[binary-encounter-Bethe (BEB) theory on Hartree-Fock orbitals with an ωB97M-V threshold] gaseous CdS, name: cadmium monosulfide (remark: not checked against measurements): peak electron-impact TICS = 9.96 Å², electron energy at which the ionization cross section peaks = 55 eV
[binary-encounter-Bethe (BEB) theory on Hartree-Fock orbitals with an ωB97M-V threshold] gaseous SnH3(NH2), name: amidotrihydridotin (remark: not checked against measurements): peak electron-impact TICS = 7.74 Å², electron energy at which the ionization cross section peaks = 64 eV
[binary-encounter-Bethe (BEB) theory on Hartree-Fock orbitals with an ωB97M-V threshold] gaseous CF3OCF=CF2, name: perfluoro(methyl vinyl ether): peak electron-impact TICS = 10.7 Å²
[binary-encounter-Bethe (BEB) theory on Hartree-Fock orbitals with an ωB97M-V threshold] gaseous Zn(OMe), name: methoxozinc (remark: not checked against measurements): peak electron-impact TICS = 7.47 Å², electron energy at which the ionization cross section peaks = 83 eV
[binary-encounter-Bethe (BEB) theory on Hartree-Fock orbitals with an ωB97M-V threshold] gaseous SnH2F, name: fluorodihydridotin: peak electron-impact TICS = 5.35 Å²
[binary-encounter-Bethe (BEB) theory on Hartree-Fock orbitals with an ωB97M-V threshold] gaseous BH2(SiMe3), name: (trimethylsilyl)borane (remark: not checked against measurements): peak electron-impact TICS = 14.9 Å², electron energy at which the ionization cross section peaks = 69 eV
[binary-encounter-Bethe (BEB) theory on Hartree-Fock orbitals with an ωB97M-V threshold] gaseous SbH(NHMe)2, name: hydridobis(methylamido)antimony (remark: not checked against measurements): peak electron-impact TICS = 15.9 Å², electron energy at which the ionization cross section peaks = 68 eV
[binary-encounter-Bethe (BEB) theory on Hartree-Fock orbitals with an ωB97M-V threshold] gaseous WS2, name: tungsten disulfide (remark: not checked against measurements; Hartree-Fock's electronic state may differ from DFT's; a ground state's spin is unsure): peak electron-impact TICS = 12.3 Å², electron energy at which the ionization cross section peaks = 61 eV